First-principles data

Hf3La4O12 (space group No. 148) / r2SCAN / compression modulus: 153 GPa
Y2CF2 (space group No. 186), temperature: 300 / r2SCAN / κph ∥ c (300 K, BTE, r2SCAN): 2.07 W m-1 K-1
ScGeSe3 (space group No. 148) / r²SCAN+rVV10 / magnetic moment per atom: 0.00 μ_B/atom
Be3PdTe4 (space group P42/mmc), temperature: 300 / Boltzmann equation in r²SCAN+rVV10 / lattice thermal conductivity (κxx + κyy + κzz)/3 at room temperature (r2SCAN, BTE): 21.37 W m-1 K-1 / lattice thermal conductivity along the least conductive direction at room temperature (dispersion-corrected r2SCAN): 7.32 W m-1 K-1 / κL,max/κL,min (r2SCAN+vdW, 300 K): 3.9 / mean phonon Γ/ω (r2SCAN+vdW, 300 K): 0.3 % / fractional contribution of intermode tunnelling to κph at room temperature from the phonon Boltzmann equation in r2SCAN: 0.67 %
Y3SnSe2 (space group C2/c) / r²SCAN, from the optical spectrum / plasma frequency of the conduction electrons: 3.68 eV
Mo4Ti3C7 (space group No. 166) / linear response in r²SCAN / λep (r2SCAN): 0.22
zinc monoantimonide (ZnSb) (space group No. 58) / r2SCAN / computed smallest direct gap: 0.10 eV
SnAlInMgSb4 (space group No. 82) / r2SCAN / modulus of rigidity: 22 GPa / Young's modulus: 57 GPa